1. PuAsTe in P4/nmm, No. 129: HSE06 DOS near E_F (about ±0.2 eV) 0.259 states/eV per atom, spin polarisation in the vicinity of the Fermi level 7.25 %, maximum local spin moment 4.756 μB
2. Co₇Sn in Fm3̄m, No. 225, +2.4% [110] uniaxial strain: PBEsol DOS near E_F (about ±0.2 eV) 1.336 states/eV per atom, spin polarisation in the vicinity of the Fermi level -68.51 %, maximum local spin moment 1.691 μB, MAE per atom (> 0 for easy axis) -0.005 meV/atom, volumetric magnetocrystalline anisotropy K_mc (positive for easy axis, negative for easy plane) -0.076 MJ/m³, M_orb for the most magnetic atomic species 0.073 μB
3. Nb6GaGe in Pm-3: N12 DOS near E_F (about ±0.2 eV) 1.392 states/eV per atom
4. ZrTiAg₈ in C2/m, No. 12: r2SCAN DOS near E_F (about ±0.2 eV) 0.482 states/eV per atom, G_VRH 33.86 GPa, Young's modulus E in the Hill approximation 92.16 GPa, Poisson's ratio (Voigt–Reuss–Hill average) 0.361, polycrystalline longitudinal sound velocity 4.052 km s⁻¹, polycrystalline transverse sound velocity 1.891 km s⁻¹
5. Li₇Sn in P1̄, No. 2, using the Li₇Al cell parameters: HSE06 DOS near E_F (about ±0.2 eV) 0.254 states/eV per atom
6. Sc₃VIr₄ in R3̄m, No. 166: LDA DOS near E_F (about ±0.2 eV) 1.048 states/eV per atom, spin polarisation in the vicinity of the Fermi level 53.38 %, maximum local spin moment 1.191 μB
7. Ti₂Fe₃Al in P4/mmm, No. 123, +2% [001] uniaxial strain: PBEsol DOS near E_F (about ±0.2 eV) 0.966 states/eV per atom, strain energy per atom 4.183 meV/atom, uniaxial stress (+ tensile, − compressive) 5.837 GPa
8. MgHgSe2 in P-6m2: LDA DOS near E_F (about ±0.2 eV) 0.095 states/eV per atom